Computed values

DFT-PBE predicts that the (11-20) surface of MoRu (space group P-6m2) (9.6 Å film) has a D(E) averaged from about 0.2 eV below to about 0.2 eV above E$_{F}$ of 1.018 states/eV per atom. DFT (r2SCAN) gives a (001)-oriented surface of Ni$_{3}$LiNa$_{2}$O$_{6}$ (space group P$\bar{1}$, no. 2) (18.6 Å film) (remark: doubtful) a D(E) averaged from about 0.2 eV below to about 0.2 eV above E$_{F}$ of 0.109 states/eV per atom and a spin polarization near the Fermi level of 100 %. DFT-PBE predicts that a sheet of FeCl$_{2}$ (space group R$\bar{3}$m, no. 166) (2 layers) has a D(E) averaged from about 0.2 eV below to about 0.2 eV above E$_{F}$ of 0.754 states/eV per atom, a spin polarization near the Fermi level of -100 % and a largest single-site spin moment (m$_{max}$) of 3.534 μB. vdW-DF predicts that a (110)-oriented surface of rock-salt TiC (space group Fm$\bar{3}$m, no. 225) (10.7 Å film) has a D(E) averaged from about 0.2 eV below to about 0.2 eV above E$_{F}$ of 0.350 states/eV per atom. optB88-vdW predicts that the (311) surface of Ru (space group Fm-3m) (4.6 Å film) has a D(E) averaged from about 0.2 eV below to about 0.2 eV above E$_{F}$ of 1.481 states/eV per atom. DFT-PBEsol predicts that a (111)-oriented surface of CaF2-type NiSi$_{2}$ (6.2 Å film) has a D(E) averaged from about 0.2 eV below to about 0.2 eV above E$_{F}$ of 0.443 states/eV per atom. PBE+D3(BJ) predicts that a sheet of Sn$_{2}$TiSe$_{6}$ (space group C2/m, no. 12) (1 layer) has a D(E) averaged from about 0.2 eV below to about 0.2 eV above E$_{F}$ of 0.252 states/eV per atom. DFT-PBEsol predicts that a (110)-oriented surface of half-Heusler PtMgSb (space group F$\bar{4}$3m, no. 216) (11.2 Å film) has a D(E) averaged from about 0.2 eV below to about 0.2 eV above E$_{F}$ of 0.402 states/eV per atom. DFT-PBE predicts that a (001)-oriented surface of ε-FeSi-type NiSi (8.9 Å film) has a D(E) averaged from about 0.2 eV below to about 0.2 eV above E$_{F}$ of 0.315 states/eV per atom. DFT-PBE predicts that a (001)-oriented surface of TiHf$_{2}$N$_{3}$ (space group Immm, no. 71) (14.2 Å film) has a D(E) averaged from about 0.2 eV below to about 0.2 eV above E$_{F}$ of 0.532 states/eV per atom. PBE+D3(BJ) gives a sheet of NbZrHfS$_{6}$ (space group Cm, no. 8) (2 layers) a D(E) averaged from about 0.2 eV below to about 0.2 eV above E$_{F}$ of 0.342 states/eV per atom. vdW-DF-C09 gives a (10$\bar{1}$0)-oriented surface of hexagonal NiS (8.8 Å film) a D(E) averaged from about 0.2 eV below to about 0.2 eV above E$_{F}$ of 0.741 states/eV per atom. DFT-PBEsol gives a (110)-oriented surface of LiGe (space group I4$_{1}$/a, no. 88) (7.0 Å film) a D(E) averaged from about 0.2 eV below to about 0.2 eV above E$_{F}$ of 0.316 states/eV per atom. DFT-PBE predicts that Al$_{4}$Ba (space group I4/mmm, no. 139) has a D(E) averaged from about 0.2 eV below to about 0.2 eV above E$_{F}$ of 0.274 states/eV per atom. DFT-PBE predicts that a (311) film of Pd (about 10 Å thick) has a D(E) averaged from about 0.2 eV below to about 0.2 eV above E$_{F}$ of 2.109 states/eV per atom. DFT (LDA) gives a (11-20) film of InHg (about 7 Å thick, with Tl for the outermost Hg) (remark: doubtful) a D(E) averaged from about 0.2 eV below to about 0.2 eV above E$_{F}$ of 0.514 states/eV per atom.